Crystal; Case; Theory; Remark; Ge 3d5/2 binding energy (referenced to the vacuum level of the adsorbate-free surface, calibrated to one measured line) [eV]; XPS chemical shift of Ge 3d5/2 from the substrate component [eV]
bare Ge(100) in the p(2×2) buckled-dimer reconstruction; "surface Ge atom (bonded to 4 Ge, and to Zr of the adsorbate; 1.7 Å below the adsorbate-free surface's top heavy atom) beside the adsorbed product of the step Zr(NMe2)4 → Zr(NMe2)3* + NMe2*, adsorbed at a surface density of 0.78 × 10¹⁴ per cm²"; HSE06 ΔSCF on r2SCAN+rVV10 geometries; "its lab check passed, but had no case like this; a 3p hole stands in for the 3d one; the product may have lower forms"; 33.80; -0.03